DFT results

A surface Al atom (bonded to 6 Al, and to N of the adsorbate; 0.5 Å above the adsorbate-free surface's top heavy atom) beside the adsorbed product of the step Hf(NMe2)4 → Hf(NMe2)3* + NMe2* on Al(111) (clean surface) (coverage 0.91 × 10¹⁴ cm⁻²) was studied in r2SCAN on r2SCAN+rVV10 geometries (remark: the product may have lower forms), where its atoms-in-molecules (AIM) charge on Al in the ground state equals 0.74 e and its Bader charge on Al in the core-hole state, including the charge of the hole equals -0.41 e.
Within r²SCAN, the Ga-C pair (Ga_Al–C_O) in alpha-aluminium oxide in R-3c, no. 167 (charge -1, C1 symmetry, local vibrational mode: the only one) (remark: its lab check passed, but had no case like this) is found to have a harmonic isotope shift ν(¹³C) − ν(¹²C) for substitution of the defect C atom of -31.0 cm⁻¹.
the Ga + Tc system (two neutral atoms in free space) (b = 0 trajectory on the lowest electronic state found, as a function of relative translational energy) was studied in scalar-relativistic r2SCAN (remark: not checked against measurements; r2SCAN's free Tc atom has a configuration that isn't the lowest in CCSD(T)), where its distance of closest approach at 1 eV equals 1.825 Å, its distance of closest approach at 3 eV equals 1.736 Å, its distance of closest approach at 10 eV equals 1.566 Å, its distance of closest approach at 30 eV equals 1.347 Å and its distance of closest approach at 100 eV equals 1.077 Å.
Within rev-vdW-DF2, the reaction SiBr* + H* → HBr* + Si* on Si-terminated hexagonal MoSi2(10-11) (remark: this method missed its lab check) is found to have a reaction barrier referenced to the separately adsorbed reactants of 1.77 eV.
The reaction O-H* + HfCl4 → O-HfCl3* + HCl on TiN(111) + 1 ML O (next-layer N sites) + 1/3 ML H (on O) (supercell area of 0.93 nm²) was studied in RPBE//r2SCAN+rVV10 (remark: r2SCAN+rVV10 missed its lab check on barriers; a higher saddle may lie on the way; other bonds change too), where its ΔETS (vs. separated reactants) equals 0.72 eV.
the gas-phase ion-pair formation e⁻ + TaF5(NHMe2) → TaF4(NHMe2)⁺ + F⁻ + e⁻ was studied in r2SCAN-D4//ωB97X-D3(BJ) (remark: not checked against measurements), where its Eth (thermochemical, 0 K) equals 9.23 eV.
Within scalar-relativistic Hartree-Fock, the Co + As system (two neutral atoms in free space) (pair energy minus the sum of the isolated-atom energies, lowest state found) (remark: not checked against measurements) is found to have an interatomic potential at 2 Å of 1.758 eV.
Within ωB97M-V//ωB97X-D3(BJ), the gas-phase reaction RuCp2 + SiH(OSiH3)3 → RuHCp + Si(OSiH3)3(cyclo[CHCHCHCHCH]) (second reactant: a molecular model of a hydride; surface modeled: silica) (remark: not checked against measurements) is found to have a relative enthalpy ΔH of the singlet TS in step 2 of 2 at 298 K (separated reactants as zero) of 203.1 kJ mol⁻¹.
Within B2GP-PLYP-D3(BJ)//ωB97X-D3(BJ), the gas-phase reaction e + CHF2CHF → C2HF3 + H⁺ + 2e (parent molecule: 1,2,2-trifluoroethyl radical) (remark: not checked against measurements) is found to have an Eth (thermochemical, 0 K) of 15.42 eV.
Within r2SCAN with HSE06 band edges, C-site Ge (Ge_C) in 4H-carborundum (at the 2b Wyckoff position with 4 Si nearest neighbours, average distance 1.88 Å) is found to have a zero-phonon line (ZPL) for electron capture at q = +1 of 2.49 eV, a relaxation energy for electron capture in charge state +1 of 0.28 eV, an average vibrational quantum for electron capture by a centre of charge +1 of 87 meV, a lower limit on the Huang–Rhys factor for electron capture by a center of charge +1 of 3.2, a classical barrier for nonradiative electron capture in the +1 charge state of 4.46 eV and an emission FWHM at 300 K for electron capture in charge state +1 of 0.38 eV.
Within r2SCAN+rVV10, the reaction HF(g) → HF(surface, split or whole) on initially bare m-ZrO2(-111) after adsorption of 6.8 HF/nm² (cell area 1.33 nm²) (remark: not checked against measurements; a rebuilt layer, which a real surface needn't reach) is found to have a cumulative average reaction energy up to this coverage, starting from zero of -1.84 eV and a mean energy change of the reaction on going from 5.3 nm⁻² to this coverage of -1.65 eV.
The etch step (*O)3SiF + HF(g) + H2O(g) → (*O)2SiF2 + *OH + H2O(g) (HF breaking the Si-O back bond, with H2O as the proton's relay) on amorphous SiO2 surface with 1.4 free OH/nm² (reacting Si: initial d(Si-F) = 1.58 Å, d(Si-O) = 1.62, 1.64, 1.66 Å, 1.66 Å bond broken, 1.45 nm² supercell) was studied in HSE06-D3(BJ)//r2SCAN+rVV10 (remark: not checked against measurements; one patch of a glass that a learned potential made; one site of one small amorphous model; other bonds change too; the surface is metastable, as it has a lower form), where its E_rxn (non-interacting products minus non-interacting reactants) equals -1.88 eV and its desorption energy E_des of the volatile product equals 0.48 eV.